Simulation summary

HSE06 (relaxed in HSE06) + transition-state theory with r2SCAN prefactors predicts that hydrogen interstitial defect in a-Ga-Zn-O, Ga/Zn = 5/1 (174-atom sample no. 4) (remark: a learned potential made the glass; the activation energy is too high, to judge by measurements) has a log10 of the diffusivity's Arrhenius prefactor in cm²/s (charge +1, 100 to 400 °C) of -1.0.
DD-PBE0 + transition-state theory with r2SCAN prefactors predicts that oxygen vacancy in amorphous mixed In–Ga oxide, metal ratio In:Ga = 1:2 (180-atom sample no. 7) (remark: a learned potential made the glass; not checked against measurements) has a log10 of the diffusivity's Arrhenius prefactor in cm²/s (charge +2, 100 to 400 °C) of -0.8.
HSE06 (relaxed in HSE06) + transition-state theory with r2SCAN prefactors predicts that H interstitial in low-density amorphous InGaZnO$_{4}$ (4.75 g/cm³) (168-atom sample no. 3) (remark: a learned potential made the glass; the activation energy is too high, to judge by measurements) has a log10 of the diffusivity's Arrhenius prefactor in cm²/s (charge +1, 100 to 400 °C) of -1.8.